Computed values

Task: estimate the RPBE-D3//r2SCAN+rVV10 result for adsorbed Cl atom on amorphous Al2O3 (7.2 OH/nm²) (coverage 0.90 per nm²) (remark: not checked against measurements; one small patch, and a learned potential made the glass; the surface is metastable, as it has a lower form; a bond of the surface opens).
Answer: binding energy to the surface (negative if bound) -1.03 eV and ΔE_ads relative to ½ Cl2(g) 0.27 eV